a free-standing (111) film of 6 cation layers cut from monoclinic (P21/c) HfO2, bare, doped with 1 Ti for Hf per 49 Å² cell, dopants in the middle layers; r2SCAN on r2SCAN+rVV10 geometries (remark: not checked against measurements); dopant formation energy with rutile TiO2 as source and monoclinic HfO2 as sink 0.296 eV per Ti; unsigned change in vacuum-level step relative to the undoped film 0.20 eV